Simulation summary

Compound & Space group & System & Functional & Remark & Result \\
\hline
rhombohedral nickelous carbonate (NiCO$_{3}$) & R$\bar{3}$c & neutral V$_{Ni}$, 30-atom host supercell & GGA-PBE & - & net magnetic moment of the simulation cell (spin only) 0.001 Bohr magnetons; maximum local spin moment 1.582 Bohr magnetons \\
trigonal InScYN$_{3}$ & P3m1 & Pb$_{In}$, sublattice concentration 1/4 & WC & doubtful: the moment doesn't fit the electron count, so bands are partly filled on this k-mesh & net magnetic moment of the simulation cell (spin only) 0.543 Bohr magnetons; maximum local spin moment 0.108 Bohr magnetons \\
monoclinic InRb$_{3}$S$_{3}$ & C2/m & neutral V$_{In}$, 28-atom host supercell & rSCAN & - & net magnetic moment of the simulation cell (spin only) 1 Bohr magnetons; maximum local spin moment 0.240 Bohr magnetons \\
orthorhombic AuRbSe & Cmcm & neutral V$_{Rb}$, (100)-oriented, in-plane biaxial strain of +1.6%, supercell size 24 atoms & GGA-PBEsol & doubtful: the moment doesn't fit the electron count, so bands are partly filled on this k-mesh & net magnetic moment of the simulation cell (spin only) 0.777 Bohr magnetons; maximum local spin moment 0.063 Bohr magnetons \\
monoclinic ordered Sn$_{0.4}$Si$_{0.6}$C & Cm & neutral V$_{Sn}$ (site 1 of 2), 30-atom host supercell & PBEsol+D3 & - & net magnetic moment of the simulation cell (spin only) 2 Bohr magnetons; maximum local spin moment 0.689 Bohr magnetons \\
GeSi2O6 & C2 & Al substituting for Si, 1 in 8 & vdW-DF2 & - & net magnetic moment of the simulation cell (spin only) 1 Bohr magnetons; maximum local spin moment 0.200 Bohr magnetons \\
vacancy-ordered double perovskite rubidium hexachlorostannate(IV) & - & neutral Cl$_{Sn}$, 36-atom host supercell & PBE+D3(BJ) & - & net magnetic moment of the simulation cell (spin only) 1 Bohr magnetons; maximum local spin moment 0.406 Bohr magnetons \\
MgCd3Zn2S6 & P1 & neutral S-on-Cd antisite (site 3 of 3), 24-atom cell & PBE+D3(BJ) & - & net magnetic moment of the simulation cell (spin only) 1.989 Bohr magnetons; maximum local spin moment 0.854 Bohr magnetons \\
Na6MnTe4 & P63mc & Sb substituting for Te (7-fold site), 12.5% Sb & WC & - & net magnetic moment of the simulation cell (spin only) 9 Bohr magnetons; maximum local spin moment 4.441 Bohr magnetons \\
BiAgPCl & - & S$_{P}$ in a sheet, in-plane strain ε$_{xx}$ = ε$_{yy}$ = +1%, 25% S & GGA-PBEsol & doubtful & net magnetic moment of the simulation cell (spin only) 0.994 Bohr magnetons; maximum local spin moment 0.136 Bohr magnetons \\
tetragonal InAlZnSe$_{4}$ & I$\bar{4}$ & Cl$_{Se}$, sublattice concentration 1/20 & GGA-PBE & doubtful: the moment doesn't fit the electron count, so bands are partly filled on this k-mesh & net magnetic moment of the simulation cell (spin only) 0.750 Bohr magnetons; maximum local spin moment 0.146 Bohr magnetons \\
tetragonal SnCs$_{2}$Br$_{2}$I$_{4}$ & I4/mmm & Te$_{Br}$, sublattice concentration 1/8 & GGA-PBE & doubtful: the moment doesn't fit the electron count, so bands are partly filled on this k-mesh & net magnetic moment of the simulation cell (spin only) 1.247 Bohr magnetons; maximum local spin moment 0.498 Bohr magnetons \\
tetragonal ZnNaAs & P4/nmm & neutral V$_{Zn}$, 24-atom host supercell & revPBE+D3(BJ) & doubtful & net magnetic moment of the simulation cell (spin only) 0.000 Bohr magnetons \\
In5P4As & Cm & neutral P vacancy (site 2 of 4), 30-atom cell & GGA-PBEsol & doubtful & net magnetic moment of the simulation cell (spin only) 0.003 Bohr magnetons; maximum local spin moment 0.000 Bohr magnetons \\
Li2CN2 & I4/mmm & Si substituting for N, 1 in 18 & PW91 & - & net magnetic moment of the simulation cell (spin only) 1 Bohr magnetons; maximum local spin moment 0.205 Bohr magnetons \\
W3MoSe6Te2 & P3m1 & P substituting for Se (site 1 of 6), 5.56% P & rev-vdW-DF2 & doubtful & net magnetic moment of the simulation cell (spin only) 0.437 Bohr magnetons; maximum local spin moment 0.061 Bohr magnetons \\